Computed values

low-density amorphous InGaZnO4 (5.53 g/cm³), In atom (neighbours O at 2.09, 2.09, 2.12, 2.13 and 2.29 Å; nearest metal Zn at 3.00 Å), defect-free, quenched sample 1 by LAK ΔSCF on r2SCAN geometries (remark: not checked against measurements; a learned potential made the glass) -> ΔEB(In 3d) with respect to the pristine-film In average 0.15 eV
orthorhombic TiSi2 (titanium disilicide) [Fddd], H at an interstitial site (H(i)), under 1 bar of H2, if no compound forms by PBEsol on rescaled r2SCAN geometries (remark: not checked against measurements) -> log₁₀ solubility of H (H/host atomic ratio) at 100 °C -8.0, log₁₀ solubility of H (H/host atomic ratio) at 400 °C -5.9, log₁₀ solubility of H (H/host atomic ratio) at 800 °C -4.9
tetragonal WSi2 (tungsten disilicide) [I4/mmm], unsupported Ø 1.03 nm nanowire with [001] axial orientation, made, 48 atoms per repeat, as W16Si32 by RPBE on rescaled r2SCAN geometries (remark: not checked against measurements) -> energy ΔE above the bulk crystalline phase (T = 0 K) 0.722 eV per atom, (E − E_bulk)/A at 0 K (A the nominal surface area) 2.17 J/m^2
gas-phase reaction Ca(MeCp)2 → Ca(MeCp) + MeCp by a collision-limit estimate on PBE0-D3(BJ) (remark: not checked against measurements) -> log10 of an upper bound on the high-pressure rate constant in s⁻¹ at 200 °C -20.6, log10 of an upper bound on the high-pressure rate constant in s⁻¹ at 300 °C -13.5, log10 of an upper bound on the high-pressure rate constant in s⁻¹ at 400 °C -8.5
bare GaAs (110) substrate, surface Ga atom (bonded to 3 As, and to C of the adsorbate; 0.1 Å below the adsorbate-free surface's top heavy atom) beside reacted ZnEt2 (split into C2H5Zn (on As) and C2H5 (on Ga)), coverage 0.74 per nm² by r2SCAN on r2SCAN+rVV10 geometries (remark: other products may be lower) -> initial-state Bader charge of Ga (no core hole) 0.88 e, atoms-in-molecules (AIM) charge on Ga with the core vacancy present and its charge counted 0.88 e
Al(N(CH3)2)2(CH3) adsorbed on Al-terminated Al3Ta(110) by rev-vdW-DF2 (remark: this method missed its lab check on binding energies) -> ΔG_ads (harmonic approximation, 200 °C, 10 Pa) -1.22 eV, ΔG_ads (harmonic approximation, 300 °C, 10 Pa) -0.88 eV, ΔG_ads (harmonic approximation, 400 °C, 10 Pa) -0.55 eV
charge-compensated Ca-doped tetragonal HfO2 (P42/nmc) with Ca on 3.12% of cation sites and vacancies on 1.56% of O sites, clamped to the polar phase's (111) plane at -1% biaxial strain, in its own lowest orientation, one quasi-random Hf31CaO63 cell by LDA (remark: not checked against measurements; the tetragonal cell is distorted, and is tetragonal only on average) -> calculated bandgap (counting any defect levels) 4.19 eV
isolated neutral I–Ba atom pair, lowest electronic state found, positive if the Ba end is positive by scalar-relativistic r2SCAN -> dipole moment μ at an interatomic distance of 1.4 Å 0.41 D, dipole moment μ at an interatomic distance of 1.5 Å 0.75 D, dipole moment μ at an interatomic distance of 1.6 Å 0.86 D, dipole moment μ at an interatomic distance of 1.8 Å 0.94 D, dipole moment μ at an interatomic distance of 2 Å 2.17 D, dipole moment μ at an interatomic distance of 2.2 Å 2.89 D
[Mg(C5H7O2)(H2O)4]⁺ dissolved in water, octahedral, singlet, ligand bound by 2 carbonyl O; ligand, in any protonation state: acetylacetonate by ωB97M-V/SMD//B3LYP-D4 with no outer waters -> Wiberg bond order from Mg to the ligand's carbonyl O 0.11, Wiberg bond index for Mg–O(aqua) 0.09
aqueous [Co(CH5N)(H2O)5]²⁺, octahedral, quartet, ligand bound by 1 amine N; ligand, in any protonation state: methylamine by B3LYP-D4/C-PCM with no outer waters -> bond distance between the cobalt centre and the ligand's amine N atom 2.119 Å, shortest Co–OH2 bond length 2.132 Å, length of the longest cobalt–water bond 2.153 Å
β-gallium(III) oxide [C2/m], Mn at an interstitial site (Mn(i)) by r²SCAN -> nearest-neighbour Mn–O distance, charge state +4 1.83 Å, nearest-neighbour Mn–O distance, charge state +2 1.88 Å, nearest-neighbour Mn–O distance, charge state +1 1.90 Å
amorphous Si3N4 surface with 4.3 NH2 nm⁻² and 4.3 NH nm⁻², (cyclopentadienyl)tris(dimethylamido)hafnium adsorbed on a full inhibitor layer of benzotriazole (bound by benzotriazole + NH2* → C6H4N3* + NH3; 3.4 per nm²), less one molecule per cell,, 1.16 nm² cell by transition-state theory on r2SCAN+rVV10 (remark: not checked against measurements; one patch of a glass that a learned potential made; the slab has a lower form; with estimated vibrations) -> Arrhenius activation energy Ea,des for desorption of the intact molecule, T = 250 °C 0.88 eV, log10 of the attempt frequency for molecular desorption in s⁻¹ at 250 °C 19.1, log10[k_des,mol (s⁻¹)] at 150 °C 8.6, log10[k_des,mol (s⁻¹)] at 250 °C 10.6, log10[k_des,mol (s⁻¹)] at 350 °C 12.0